Computed values

r2SCAN, for the best-conducting or the mean polarisation gives TaSeS [P6<sub>3</sub>mc, #186] a lowest plasmon energy for the most conductive or the average polarisation of 21.62 eV.